Q: What does HSE06 give for V_O + N near the interface of a-SiO2 on a-InGaZnO4 (z = 6.3 Å into amorphous InGaZnO4, with z = 0 at interface 2) (remark: one site in one model)?
A: The net spin moment (charge state +2) is 1 μB, the length of the N atom's shortest bond, to O (charge state +2) is 1.348 Å, the intrinsic atomic orbital (IAO) charge of the N atom (charge state +2) is -0.49 e and the largest Hirshfeld spin of one atom, on N (charge state +2) is 0.60 μB.

Task: estimate the HSE06 result for a vacant In site near the interface of HfO2 with In-terminated InAs(001) (6.7 Å into the InAs from interface 2, the lower cation-terminated (001) face of InAs against HfO2, at a site bonded to 4 As) (remark: one site in one model; the defect moves or rebonds away from this site).
Answer: net spin moment (charge state +2) 1 μB, shortest distance across the vacancy, As-As (charge state +2) 2.50 Å and largest Hirshfeld spin of one atom, on In (charge state +2) 0.40 μB

Q: What does HSE06 give for O_i near the SiO2/Si(001) interface in model 2 (a-SiO2, 5.7 Å from interface 2, bonding 1 O + 1 Si (charge 0) / 2 Si (charge -2)) (remark: one site in one model)?
A: The net spin moment (charge state 0) is 0.00 μB, the length of the O atom's shortest bond, to O (charge state 0) is 1.434 Å and the intrinsic atomic orbital (IAO) charge of the O atom (charge state 0) is -0.50 e.

Task: estimate the HSE06 result for an Ge-for-Ga substitution at a Ga dangling bond with three N back-bonds near the interface of SiO2 on polar GaN surfaces (0.6 Å deep in GaN, interface 1, Ga-face (0001) GaN/SiO2) (remark: one site in one model; the defect moves or rebonds away from this site).
Answer: net spin moment (charge state +2) 0.00 μB, length of the Ge atom's shortest bond, to N (charge state +2) 1.799 Å and intrinsic atomic orbital (IAO) charge of the Ge atom (charge state +2) 1.32 e

Task: estimate the HSE06 result for Ge substituting for Hf near the a-HfO2/a-SiO2 interface (z = 0.1 Å into a-HfO2 (z = 0 at interface 2), bonding neighbors: 7 O) (remark: one site in one model).
Answer: net spin moment (charge state -2) 0.00 μB, length of the Ge atom's shortest bond, to O (charge state -2) 1.888 Å and intrinsic atomic orbital (IAO) charge of the Ge atom (charge state -2) 0.84 e

Task: estimate the HSE06 result for an O monovacancy close to the am-Al2O3/beta-Ga2O3(-201) heterointerface (z = 1.1 Å into a-Al2O3 (z = 0 at interface 1), bonding neighbors: 3 Al) (remark: one site in one model).
Answer: net spin moment (charge state 0) 0.00 μB and shortest distance across the vacancy, Al-Al (charge state 0) 2.87 Å

Q: What does HSE06 give for W substituting for Ga near the a-Al2O3/a-InGa3Zn2O8 interface (z = 0.6 Å into a-InGa3Zn2O8 (z = 0 at interface 1), bonding neighbors: 4 O) (remark: one site in one model)?
A: The net spin moment (charge state +3) is 0.00 μB, the length of the W atom's shortest bond, to O (charge state +3) is 1.721 Å and the intrinsic atomic orbital (IAO) charge of the W atom (charge state +3) is 1.95 e.

Q: What does HSE06 give for an As vacancy with added O near the interface of Al2O3 on cation-terminated In0.5Ga0.5As(001) (2.0 Å into the In0.5Ga0.5As from interface 1, the upper cation-terminated (001) face of In0.5Ga0.5As against Al2O3) (remark: one site in one model)?
A: The net spin moment (charge state -1) is 0.00 μB, the length of the O atom's shortest bond, to Ga (charge state -1) is 1.870 Å and the intrinsic atomic orbital (IAO) charge of the O atom (charge state -1) is -0.81 e.